Computed values

Calculations on Si–Ge bond cleavage in SiH$_{2}$F-GeH$_{3}$ (a cluster model of SiGe) by HF in aqueous solution (3 additional explicit water molecules, 1 M etchant, associative mechanism) with r²SCAN-D4/SMD//B3LYP-D4 (remark: this method missed its lab check; ωB97M-V's barriers for Ge and SiGe are far above those from measured etch rates) yield a Gibbs energy barrier at 25 °C (largest rise from the reactants or any minimum reached first) of 64.3 kJ/mol and a log10 of the Eyring rate per bond in s⁻¹ (25 °C, 1 mol/L of etchant) of 1.5.
With LC-ωPBE-D3(BJ)/SMD//B3LYP-D4, we obtain for aqueous-phase HF attack on a Ge(GeH$_{3}$)$_{2}$F–H cluster representing germanium with cleavage of the Ge–H bond (3 additional explicit water molecules, 1 M etchant, associative mechanism) (remark: this method missed its lab check; ωB97M-V's barriers for Ge and SiGe are far above those from measured etch rates) a Gibbs energy barrier at 25 °C (largest rise from the reactants or any minimum reached first) of 126.6 kJ/mol and a log10 of the Eyring rate per bond in s⁻¹ (25 °C, 1 mol/L of etchant) of -9.4.
With ωB97M-V/SMD//B3LYP-D4, we obtain for the aqueous cleavage of the Si-Si bond of SiH2(SiH3)-SiH3 (a cluster model of silicon) by H2F3⁻ (3 further explicit waters, etchant at 1 mol/L, associative path) (remark: this method missed its lab check) a Gibbs energy barrier at 25 °C (largest rise from the reactants or any minimum reached first) of 100.3 kJ/mol, a log10 of the Eyring rate per bond in s⁻¹ (25 °C, 1 mol/L of etchant) of -4.8 and a log10 of the second-order Eyring rate constant per bond in L mol⁻¹ s⁻¹ (25 °C, dilute limit) of -4.8.
Calculations on F⁻ attack on a TiF$_{3}$-OTi(OH)$_{3}$ cluster representing TiO$_{2}$ with Ti–O bond rupture in aqueous medium (3 additional explicit water molecules, 1 M etchant, pathway in which the metal first binds the incoming group) with r²SCAN-D4/SMD//B3LYP-D4 (remark: this method missed its lab check; the metal has fewer neighbors than in many solids, so may react far more easily than its film; the metal may hold too few waters; ωB97M-V's barriers on metals are below measured ones; forms with a further bridge, which can be much lower, were left out) yield a Gibbs energy barrier at 25 °C (largest rise from the reactants or any minimum reached first) of 45.2 kJ/mol and a log10 of the Eyring rate per bond in s⁻¹ (25 °C, 1 mol/L of etchant) of 4.9.
Calculations on the acid hydrolysis of the B–F bond in [B(OH)$_{2}$F–F]⁻ by H$_{3}$O⁺ in aqueous solution (dissociative route in 1 M etchant with 3 extra explicit solvent waters) with ωB97M-V/C-PCM//B3LYP-D4 (remark: this method missed its lab check) yield a Gibbs energy barrier at 25 °C (largest rise from the reactants or any minimum reached first) of 48.7 kJ/mol and a log10 of the Eyring rate per bond in s⁻¹ (25 °C, 1 mol/L of etchant) of 4.3.
Calculations on the aqueous SiHF$_{2}$-H + HF reaction (Si-H cleavage) (3 additional explicit water molecules, 1 M etchant, associative mechanism) with DLPNO-CCSD(T)/CBS//B3LYP-D4 plus ωB97M-V/SMD solvation (remark: this method missed its lab check) yield a Gibbs energy barrier at 25 °C (largest rise from the reactants or any minimum reached first) of 60.9 kJ/mol and a log10 of the Eyring rate per bond in s⁻¹ (25 °C, 1 mol/L of etchant) of 2.1.
With ωB97M-V/C-PCM//B3LYP-D4, we obtain for the aqueous cleavage of the Si-C bond of SiF3-CH3 (a cluster model of a low-k organosilicate) by HF (3 further explicit waters, etchant at 1 mol/L, associative path) (remark: this method missed its lab check) a Gibbs energy barrier at 25 °C (largest rise from the reactants or any minimum reached first) of 149.0 kJ/mol and a log10 of the Eyring rate per bond in s⁻¹ (25 °C, 1 mol/L of etchant) of -13.3.
Calculations on the aqueous cleavage of the Si-N bond of Si(NHSiH3)2F-NHSiH3 (a cluster model of silicon nitride) by HO2⁻ (keeping its O-O bond) (3 additional explicit water molecules, 1 M etchant, associative mechanism) with r²SCAN-D4/SMD//B3LYP-D4 (remark: this method missed its lab check; ωB97M-V's Si-N barriers are far below those from measured etch rates) yield a Gibbs energy barrier at 25 °C (largest rise from the reactants or any minimum reached first) of 37.4 kJ/mol and a log10 of the Eyring rate per bond in s⁻¹ (25 °C, 1 mol/L of etchant) of 6.2.
With ωB97M-V/C-PCM//B3LYP-D4, we obtain for the breaking in water of the silicon–oxygen bond of Si(OH)$_{3}$-OSiH$_{3}$, a cluster mimicking SiO$_{2}$, by NH$_{2}$OH binding through its own oxygen (microsolvated by 3 extra waters, 1 mol/L etchant, associative route, not the most favorable path found) (remark: this method missed its lab check) a Gibbs energy barrier at 25 °C (largest rise from the reactants or any minimum reached first) of 91.3 kJ/mol.
Calculations on the aqueous cleavage of the Si-O bond of Si(OH)3-OPO(OH)2 (a cluster model of phosphosilicate glass) by F⁻ (3 additional explicit water molecules, 1 M etchant, associative mechanism) with r²SCAN-D4/SMD//B3LYP-D4 (remark: this method missed its lab check) yield a Gibbs energy barrier at 25 °C (largest rise from the reactants or any minimum reached first) of 30.6 kJ/mol and a log10 of the Eyring rate per bond in s⁻¹ (25 °C, 1 mol/L of etchant) of 7.4.
Calculations on the rupture of the Si–Br bond of the post-halogen-etch silicon model cluster Si(SiH$_{3}$)$_{3}$–Br by HF(aq) (no further explicit waters, etchant at 1 mol/L, direct path with no adduct) with ωB97M-V/SMD//B3LYP-D4 (remark: this method missed its lab check) yield a Gibbs energy barrier at 25 °C (largest rise from the reactants or any minimum reached first) of 148.7 kJ/mol, a log10 of the Eyring rate per bond in s⁻¹ (25 °C, 1 mol/L of etchant) of -13.3 and a log10 of the second-order Eyring rate constant per bond in L mol⁻¹ s⁻¹ (25 °C, dilute limit) of -13.3.
Calculations on the splitting of Ge(GeH$_{3}$)(SiH$_{3}$)(OH)-GeH$_{3}$ (a cluster standing in for SiGe) at its Ge-Ge bond by HF in water (3 additional explicit water molecules, 1 M etchant, direct pathway without adduct formation) with LC-ωPBE-D3(BJ)/SMD//B3LYP-D4 (remark: this method missed its lab check; ωB97M-V's barriers for Ge and SiGe are far above those from measured etch rates) yield a Gibbs energy barrier at 25 °C (largest rise from the reactants or any minimum reached first) of 147.4 kJ/mol and a log10 of the Eyring rate per bond in s⁻¹ (25 °C, 1 mol/L of etchant) of -13.0.
Calculations on the HF-assisted SiF$_{3}$-N(SiH$_{3}$)$_{2}$ + H2O reaction (aqueous Si–N cleavage, silicon nitride cluster model) (microsolvated by 3 extra waters, 1 mol/L etchant, associative route, not the most favorable path found) with PBE0-D3(BJ)/SMD//B3LYP-D4 (remark: this method missed its lab check; a structure keeps a stray imaginary mode; ωB97M-V's Si-N barriers are far below those from measured etch rates) yield a Gibbs energy barrier at 25 °C (largest rise from the reactants or any minimum reached first) of 67.0 kJ/mol.
With DLPNO-CCSD(T)/CBS//B3LYP-D4 plus ωB97M-V/SMD solvation, we obtain for the aqueous oxidation of the Si-C bond of Si(OH)3-CH3 (a cluster model of a low-k organosilicate) by H2O2 (3 further explicit waters, etchant at 1 mol/L, multistep oxidation) (remark: this method missed its lab check) a Gibbs energy barrier at 25 °C (largest rise from the reactants or any minimum reached first) of 170.5 kJ/mol and a log10 of the Eyring rate per bond in s⁻¹ (25 °C, 1 mol/L of etchant) of -17.1.
With r²SCAN-D4/SMD//B3LYP-D4, we obtain for the reaction of Si(OH)$_{3}$-OH with the H$_{2}$F$_{3}$⁻ ion in water that breaks the Si-O bond (3 additional explicit water molecules, 1 M etchant, associative mechanism) (remark: this method missed its lab check) a Gibbs energy barrier at 25 °C (largest rise from the reactants or any minimum reached first) of 46.6 kJ/mol and a log10 of the Eyring rate per bond in s⁻¹ (25 °C, 1 mol/L of etchant) of 4.6.
With ωB97M-V/SMD//B3LYP-D4, we obtain for the Si-N cleavage reaction in silicon nitride wet etching by aqueous H$_{2}$F$_{3}$⁻ (model cluster SiF$_{3}$-NHSiH$_{3}$) (microsolvated by 3 extra waters, 1 mol/L etchant, associative route, not the most favorable path found) (remark: this method missed its lab check; ωB97M-V's Si-N barriers are far below those from measured etch rates) a Gibbs energy barrier at 25 °C (largest rise from the reactants or any minimum reached first) of 38.2 kJ/mol.
With ωB97M-V/C-PCM//B3LYP-D4, we obtain for the Ge–H bond-breaking reaction of Ge(SiH$_{3}$)$_{2}$F–H, a cluster model for SiGe, with HF$_{2}$⁻(aq) (microsolvated by 3 extra waters, 1 mol/L etchant, associative route, not the most favorable path found) (remark: this method missed its lab check; rough, as a constrained structure stands in for a saddle; ωB97M-V's barriers for Ge and SiGe are far above those from measured etch rates) a Gibbs energy barrier at 25 °C (largest rise from the reactants or any minimum reached first) of 120.3 kJ/mol.
With ωB97M-V/C-PCM//B3LYP-D4, we obtain for the aqueous cleavage of the Zn-O bond of Zn(OH)(H2O)2-OIn(OH)2(H2O) (a cluster model of an oxide of In, Ga, Zn or Sn, such as IGZO or ITO) by F⁻ (3 further explicit waters, etchant at 1 mol/L, a path on which the metal first binds the new group) (remark: this method missed its lab check; the metal has fewer neighbors than in many solids, so may react far more easily than its film; the metal may hold too few waters; ωB97M-V's barriers on metals are below measured ones; forms with a further bridge, which can be much lower, were left out) a Gibbs energy barrier at 25 °C (largest rise from the reactants or any minimum reached first) of 47.8 kJ/mol and a log10 of the Eyring rate per bond in s⁻¹ (25 °C, 1 mol/L of etchant) of 4.4.
With PBE0-D3(BJ)/SMD//B3LYP-D4, we obtain for the aqueous cleavage of the Hf-O bond of Hf(OH)3-OZr(OH)3 (a cluster model of doped or mixed HfO2) by HF with H3O⁺ (with 3 extra explicit solvent waters and 1 molar etchant (already assembled), an alternative to the lowest-lying pathway found, new ligand first attaches to the metal center) (remark: this method missed its lab check; the metal has fewer neighbors than in many solids, so may react far more easily than its film; the metal may hold too few waters; ωB97M-V's barriers on metals are below measured ones; forms with a further bridge, which can be much lower, were left out) a Gibbs energy barrier at 25 °C (largest rise from the reactants or any minimum reached first) of 68.9 kJ/mol.
With ωB97M-V/C-PCM//B3LYP-D4, we obtain for Si–O bond scission by HF(aq) in the Si(OH)$_{3}$-OB(OH)$_{2}$ cluster model of borosilicate glass (microsolvated by 3 extra waters, 1 mol/L etchant, associative route, not the most favorable path found) (remark: this method missed its lab check) a Gibbs energy barrier at 25 °C (largest rise from the reactants or any minimum reached first) of 74.1 kJ/mol.
With ωB97M-V/C-PCM//B3LYP-D4, we obtain for Si–N bond scission by aqueous HF/CH3COOH in the SiN_x model cluster Si(NH$_{2}$)$_{3}$-N(SiH$_{3}$)$_{2}$ (with 3 extra waters treated explicitly, 1 mol L⁻¹ preassembled etchant, via an associative path other than the lowest path identified) (remark: this method missed its lab check; ωB97M-V's Si-N barriers are far below those from measured etch rates) a Gibbs energy barrier at 25 °C (largest rise from the reactants or any minimum reached first) of 99.4 kJ/mol.
With r²SCAN-D4/SMD//B3LYP-D4, we obtain for the aqueous-phase H$_{2}$O$_{2}$ oxidation of the Si-Si bond in a SiH(GeH$_{3}$)(SiH$_{3}$)-SiH$_{3}$ cluster representing SiGe (explicit solvation by 3 extra waters, 1 molar etchant, oxidation in more than one elementary step) (remark: this method missed its lab check) a Gibbs energy barrier at 25 °C (largest rise from the reactants or any minimum reached first) of 89.1 kJ/mol and a log10 of the Eyring rate per bond in s⁻¹ (25 °C, 1 mol/L of etchant) of -2.8.
With PBE0-D3(BJ)/SMD//B3LYP-D4, we obtain for the splitting of Zn(OH)(H$_{2}$O)$_{2}$-OZn(OH)(H$_{2}$O)$_{2}$ at the Zn-O linkage by aqueous HBr etchant (cluster model for IGZO, ITO and other In, Ga, Zn or Sn oxides) (pathway with the new ligand coordinating to the metal first, 3 additional explicit waters, preformed etchant complex at 1 mol/L) (remark: this method missed its lab check; the metal has fewer neighbors than in many solids, so may react far more easily than its film; the metal may hold too few waters; ωB97M-V's barriers on metals are below measured ones; forms with a further bridge, which can be much lower, were left out) a Gibbs energy barrier at 25 °C (largest rise from the reactants or any minimum reached first) of 39.3 kJ/mol and a log10 of the Eyring rate per bond in s⁻¹ (25 °C, 1 mol/L of preassociated etchant) of 5.9.
Calculations on the Si-N cleavage reaction in silicon nitride wet etching by aqueous OH⁻ (model cluster Si(NH$_{2}$)F$_{2}$-NH$_{2}$) (3 additional explicit water molecules, 1 M etchant, associative mechanism) with ωB97M-V/SMD//B3LYP-D4 (remark: this method missed its lab check; ωB97M-V's Si-N barriers are far below those from measured etch rates) yield a Gibbs energy barrier at 25 °C (largest rise from the reactants or any minimum reached first) of 42.3 kJ/mol, a log10 of the Eyring rate per bond in s⁻¹ (25 °C, 1 mol/L of etchant) of 5.4 and a log10 of the second-order Eyring rate constant per bond in L mol⁻¹ s⁻¹ (25 °C, dilute limit) of 5.4.